We ran r2SCAN + defect scattering theory on off-center N_Si in orthorhombic PtSi [Pnma, No. 62] (remark: not checked against measurements; the crystal distorts easily, so it may depend on the cell; a host atom left its site as it relaxed; may depend on the cell's size) and found that its direction-averaged residual resistivity per atomic percent in the dilute limit is 54.0 μΩ cm per at.%.